When the ligand transfer F* + Ga(NMe2)3 → NMe2* + GaF(NMe2)2, which hands NMe2 to a top Al atom (originally bonded to 4 F and 2 O) on AlOF in amorphous form (1.39 nm² cell) is calculated with rev-vdW-DF2//r2SCAN+rVV10 (remark: not checked against measurements; one site of one small amorphous model; the starting site has a lower form), the E_ads before reaction (negative = bound) is -3.06 eV, the energy change of reaction, separated reactants to products after desorption is 0.01 eV, the reaction energy to the adsorbed products, referenced to the separated reactants, excluding desorption is -1.75 eV and the desorption energy of the product molecule is 1.76 eV.
When Bi3 cluster on Ir(111) (lowest flat-lying form) is calculated with r2SCAN+rVV10, the shortest Bi-Bi bond length in the cluster is 3.53 angstrom, the shortest bond length to surface Ir is 2.67 angstrom, the Σq_Bader over the cluster atoms is 1.50 e, the sum of the Hirshfeld spin moments of the cluster atoms is 0.0 Bohr magnetons and the E_adh, frozen free-cluster reference (positive = bound) is 10.92 eV.
When heavily sulfur-doped germanium (Fd-3m, 3.12% of sites substituted, 1.4×10²¹ cm⁻³) (periodic array of neutral dopants, at the undoped r2SCAN lattice, no spin-orbit coupling, conduction band edge taken at L) is calculated with HSE06 on r2SCAN geometries (remark: not checked against measurements; its carriers are neither clearly free nor bound), the Γ-valley offset from the conduction band edge in the undoped material is -0.047 eV and the energy above the CBM of the electron valley 0.81 of the way from the zone center to X, without doping is 0.323 eV.
We ran r2SCAN+rVV10 on the reaction O-H* + O-In(OH)2* → (O)2In(OH)* + H2O (condensation; following O-H* + InMe3 → O-InMe2* + CH4 and then O-InMe2* + H2O → O-InMe(OH)* + CH4 and then O-InMe(OH)* + H2O → O-In(OH)2* + CH4; the grafted In is bonded to one O and one OH of the surface) on amorphous SiO2 with a surface OH density of 4.1 nm⁻² (1.45 nm² cell) (remark: one patch of a glass that a learned potential made) and found that its vacuum-aligned highest occupied eigenvalue of the slab in the final state without any gas-phase product is -7.85 eV, its E_LUMO − E_vac of the slab after reaction, with any gaseous byproduct removed is -3.33 eV and its post-step minus pre-step surface dipole moment per cell (outward positive, any released gas excluded) is 0.04 e Å.
We ran r2SCAN+rVV10 on rescaled r2SCAN geometries on S hopping between interstitial positions in iridium(IV) oxide (P42/mnm) (at rest S takes a site of O and pushes that atom out) (remark: not checked against measurements) and found that its E_m (3D diffusion, without ZPE) is 2.30 eV and its 3D diffusion barrier with r2SCAN zero-point correction is 2.28 eV.
When an O atom (in C2H6InO3; bonded to 2 O) of the adsorbed product of the step O-InMe2* + O3 → O-InMe(CH2-OOOH)* (earlier: InMe3 binds at O-H and loses Me as CH4) on OH-terminated bixbyite In2O3(111) with a bridging OH density of 3.4 nm⁻² (coverage 0.56 per nm²) is calculated with r2SCAN ΔSCF on r2SCAN+rVV10 geometries (remark: not checked against measurements; the product may have lower forms; less sure, as electrons probably drifted into a level that the hole pulls down), the core-level shift of O 1s with respect to the O bonded to 2 O in gaseous O3 is -8.21 eV and the core-hole screening contribution to the O 1s shift relative to O bonded to 2 O in the gas-phase O3 molecule is -3.39 eV.
When the reaction Ru(PhEt)(chd)* → Ru(chd)* + PhEt* on Ru(10-15) precovered with 5.9 O per nm² (1.69 nm² cell, PhEt: ethylbenzene, chd: 1,3-cyclohexadiene) is calculated with r2SCAN+rVV10//rev-vdW-DF2 (remark: the same calculation in rev-vdW-DF2 missed its lab check on clean surfaces' barriers; the layer rearranges into a higher form than its reference, and a lower one may exist; the search may have missed a lower arrangement of the layer; the clean surface's value is doubtful), the ΔE_a,app (covered − clean), with gas-phase reference states is 2.35 eV.
We ran RPBE//rev-vdW-DF2 on SiH3CH3* → CH3* + SiH3* on Ni/Si-terminated NiSi(111) with 2.6 Si/nm² preadsorbed (1.16 nm² cell) (remark: the reactant is unbound in this method, so this means little) and found that its intrinsic activation energy of the surface step, from the adsorbed reactant is 1.85 eV.
When Ta on the Al site in rhombohedral lanthanum aluminium oxide (R-3c) is calculated with HSE06 (remark: spin-orbit coupling matters here, and is left out; less sure for a partly filled d or f shell; r2SCAN misplaces the host's 4f levels; the host's gap may be too narrow), the transition level ε(2+/+) measured from the VBM is 4.66 eV, the transition level ε(2+/+) measured down from the CBM is 0.82 eV, the transition level ε(+/0) measured from the VBM is 5.11 eV and the transition level ε(+/0) measured down from the CBM is 0.37 eV.
When Si at the [1-10]-tilt Σ3 (112) coherent twin boundary in body-centered cubic W (substituting for W, 2.71 solute atoms per nm²) is calculated with PBEsol+SOC + Landauer transport (remark: the same calculation in r2SCAN missed its lab check on pure metals' clean boundaries; may not be converged), the solute contribution to the specific grain boundary resistance is 0.48 fΩ m², the area-normalized resistance is 1.67 fΩ m², the average electron reflection coefficient is 56.6 % and the conductance per area from the Landauer formula is 0.3392 ×10¹⁵ S/m².
We ran PBEsol on the band of the torsion of OH bonded to Hf (one mode per cell) at the reacting site before the step O-H* + O-Hf(OH)3* → (O)2Hf(OH)2* + H2O (earlier: HfCl4 binds at O-H and loses Cl as HCl, then H2O replaces the grafted group's Cl with OH, releasing HCl (three times)) on hydroxyl-covered (0001) face of alpha-Al2O3 with 15.3 bridged OH groups/nm² (1.4 nm² cell) (remark: not checked against measurements; less sure, as it couples to atoms that were held; rough, from few k-points) and found that its in-plane IR intensity per cell (x + y) is 110 km/mol.
We ran RPBE on diffusion of the pair of substitutional Mo and a vacancy on Ti sites along the (011) twin boundary in C54 TiSi2 (with a the shortest axis and c the longest) (remark: not checked against measurements; a path might leave an antisite behind) and found that its migration energy barrier in the [100] direction is 4.68 eV, its lowest-direction migration energy relative to bulk is -0.73 eV and its migration barrier in the easiest direction minus the bulk's, plus the segregation energy is -1.06 eV.